Computed values

ordered In$_{0.8}$Al$_{0.2}$Sb (space group I-4m2), +2.25% shear strain between [110] and [001]; r²SCAN; mean distance to the nearest neighbour 2.785 Å; shortest distance from In to its first shell of neighbours 2.819 Å; longest distance from In to its first shell of neighbours 2.842 Å